First-principles data

Within DD-r²SCAN, Mg on Al's site next to interstitial H in alpha-Al2O3 [R-3c] (net spin 2 μB at charge +2 and 1 μB at charge +1) (remark: it has rearranged away from the named sites; one charge is never the lowest (negative U); such values missed their lab check) is found to have a vertical emission energy for radiative electron capture at charge state +2 of 6.90 eV and a vertical absorption energy for exciting a valence band electron to the defect at charge +2 of 3.24 eV.

An aluminum-for-yttrium substitution in C-type yttrium sesquioxide (Y sublattice position coordinated by 6 O atoms, mean separation 2.28 Å, total spin magnetization 2 μB (charge state +2), 1 μB (charge state +1)) was studied in DD-r²SCAN (remark: the host also self-traps holes; such values missed their lab check), where its Eem for hole capture at q = +1 (vertical, if radiative) equals 0.12 eV and its vertical absorption energy for exciting a valence band electron to the defect at charge +2 equals 2.75 eV.

Within hybrid DFT (HSE06), Os on In's site in bixbyite In2O3 [Ia-3] (on the In site with 6 O neighbours at a mean 2.18 Å, net spin 2 μB at charge +3 and 3 μB at charge +2, in a metastable form at charge +3) (remark: such energies were too low in their lab check) is found to have a vertical emission energy for radiative electron capture at charge state +3 of 1.40 eV.

A bismuth-for-zirconium substitution in monoclinic zirconium(IV) oxide (total magnetization (μB): 1 for q = 0, 0 for q = -1) was studied in DFT (r2SCAN) (remark: one charge is never the lowest (negative U); the host also self-traps holes; such energies were too low in their lab check), where its Eem for hole capture at q = -1 (vertical, if radiative) equals 0.52 eV and its vertical absorption energy for exciting a valence band electron to the defect at charge 0 equals 2.09 eV.

The carbon–fluorine complex (C_{O}–F_{O}) in quartz (silicon(IV) oxide) [P3221] (total magnetization (μB): 0 for q = +1, 1 for q = 0) was studied in HISS (remark: such values missed their lab check), where its vertical emission energy for radiative electron capture at charge state +1 equals 5.57 eV, its vertical defect-to-conduction-band transition energy, initial charge 0 equals 8.14 eV, its Eem for hole capture at q = 0 (vertical, if radiative) equals 0.84 eV and its vertical absorption energy for exciting a valence band electron to the defect at charge +1 equals 3.41 eV.

Interstitial tungsten in baddeleyite-type hafnium(IV) oxide (total magnetization (μB): 0 for q = +2, 1 for q = +1) was studied in DFT (r2SCAN) (remark: such energies were too low in their lab check), where its vertical emission energy for radiative electron capture at charge state +2 equals 0.22 eV and its vertical defect-to-conduction-band transition energy, initial charge +1 equals 2.73 eV.

The vacancy–hydrogen complex (v_{O}–H_{i}) in ordered Hf0.5Zr0.5O2 [Pc] (O site, 1 Hf + 2 Zr neighbours at a mean 2.11 Å, net moment 1 μB at charge -2 and 0 μB at charge -3) was studied in hybrid DFT (HSE06) (remark: the host also self-traps holes; such energies were too low in their lab check), where its Eem for hole capture at q = -3 (vertical, if radiative) equals 4.37 eV.

Within DFT (r2SCAN), the antimony–carbon complex (Sb_{Si}–C_{i}) in elemental silicon (total magnetization (μB): 0 for q = +1, 1 for q = 0) (remark: such energies were too low in their lab check) is found to have a vertical emission energy for radiative electron capture at charge state +1 of 0.30 eV, a vertical defect-to-conduction-band transition energy, initial charge 0 of 0.56 eV, an Eem for hole capture at q = 0 (vertical, if radiative) of 0.21 eV and a vertical absorption energy for exciting a valence band electron to the defect at charge +1 of 0.47 eV.

An yttrium-for-aluminum substitution in aluminium nitride (total magnetization (μB): 1 for q = +1, 0 for q = 0) was studied in DFT (r2SCAN) (remark: one charge would lose its carrier to a band; such energies were too low in their lab check), where its vertical emission energy for radiative electron capture at charge state +1 equals 4.60 eV and its vertical absorption energy for exciting a valence band electron to the defect at charge +1 equals 0.30 eV.

The boron–lithium complex (B_{Ga}–Li_{Ga}) in gallium mononitride (spin magnetic moments of 1 and 0 μB in charge states +1 and 0, respectively, metastable in charge state 0) was studied in DFT (r2SCAN) (remark: the same atoms are lower as another defect; the spin is unsure; such energies were too low in their lab check), where its vertical emission energy for radiative electron capture at charge state +1 equals 0.37 eV and its vertical absorption energy for exciting a valence band electron to the defect at charge +1 equals 2.00 eV.

Be on C's site next to a vacancy of C in C [Fd-3m] (net spin 2 μB at charge -2 and 1 μB at charge -3) was studied in HISS (remark: an unsure charge correction; such values missed their lab check), where its vertical emission energy for radiative electron capture at charge state -2 equals 0.41 eV, its vertical defect-to-conduction-band transition energy, initial charge -3 equals 0.80 eV, its Eem for hole capture at q = -3 (vertical, if radiative) equals 5.22 eV and its vertical absorption energy for exciting a valence band electron to the defect at charge -2 equals 5.61 eV.

N on C's site next to interstitial N in 4H-SiC [P63mc] (on the hexagonal site of C, net spin 1 μB at charge +1 and 0 μB at charge 0, in a metastable form at charge +1) was studied in HISS (remark: such values missed their lab check), where its vertical emission energy for radiative electron capture at charge state +1 equals 2.62 eV and its vertical absorption energy for exciting a valence band electron to the defect at charge +1 equals 1.06 eV.

Ca on Ga's site next to a vacancy of O in beta-Ga2O3 [C2/m] (on the Ga site with 4 O neighbours at a mean 1.84 Å and the O site with 3 Ga neighbours at a mean 1.91 Å, net spin 2 μB at charge +3 and 1 μB at charge +2) was studied in HISS (remark: such values missed their lab check), where its vertical emission energy for radiative electron capture at charge state +3 equals 2.89 eV.

A platinum-for-titanium substitution in rutile titanium(IV) oxide (total magnetization (μB): 1 for q = +1, 0 for q = 0) was studied in hybrid DFT (HSE06) (remark: depends on the cell's size; such energies were too low in their lab check), where its vertical emission energy for radiative electron capture at charge state +1 equals 1.82 eV.

Within DFT (r2SCAN), a chromium-for-lanthanum substitution in hexagonal lanthanum sesquioxide [P-3m1] (total magnetization (μB): 1 for q = +4, 0 for q = +3) (remark: one charge would lose its carrier to a band; such energies were too low in their lab check) is found to have a vertical emission energy for radiative electron capture at charge state +4 of 3.77 eV.

Within DFT (r2SCAN), interstitial platinum in gallium monoarsenide (total magnetization (μB): 1 for q = +1, 0 for q = 0) (remark: such energies were too low in their lab check) is found to have a vertical emission energy for radiative electron capture at charge state +1 of 0.67 eV and a vertical absorption energy for exciting a valence band electron to the defect at charge +1 of 0.28 eV.

The nitrogen–tin complex (N_{Ge}–Sn_{Ge}) in germanium (total magnetization (μB): 0 for q = +1, 1 for q = 0) was studied in DD-r²SCAN (remark: depends on the cell's size; such values missed their lab check), where its vertical emission energy for radiative electron capture at charge state +1 equals 0.41 eV, its vertical defect-to-conduction-band transition energy, initial charge 0 equals 0.48 eV, its Eem for hole capture at q = 0 (vertical, if radiative) equals 0.23 eV and its vertical absorption energy for exciting a valence band electron to the defect at charge +1 equals 0.29 eV.

Within DD-r²SCAN, Ag on Zn's site next to a vacancy of Zn in wurtzite ZnO [P63mc] (net spin 0 μB at charge -1 and 1 μB at charge -2) (remark: a lower electronic state was found; such values missed their lab check) is found to have a vertical emission energy for radiative electron capture at charge state -1 of 1.20 eV, a vertical defect-to-conduction-band transition energy, initial charge -2 of 2.53 eV, an Eem for hole capture at q = -2 (vertical, if radiative) of 0.82 eV and a vertical absorption energy for exciting a valence band electron to the defect at charge -1 of 2.15 eV.

A silver-for-indium substitution in indium monophosphide (total magnetization (μB): 1 for q = -1, 0 for q = -2) was studied in HISS (remark: such values missed their lab check), where its vertical emission energy for radiative electron capture at charge state -1 equals 0.80 eV, its vertical defect-to-conduction-band transition energy, initial charge -2 equals 1.13 eV, its Eem for hole capture at q = -2 (vertical, if radiative) equals 0.60 eV and its vertical absorption energy for exciting a valence band electron to the defect at charge -1 equals 0.93 eV.